Calculated properties

DFT (r2SCAN) predicts that Mg3CdS4 in P-43m has a total magnetic moment per atom of 0.00 μB/atom.
r2SCAN+rVV10 predicts that Rb2AgTaS4 in Fddd has a total magnetic moment per atom of 0.00 μB/atom.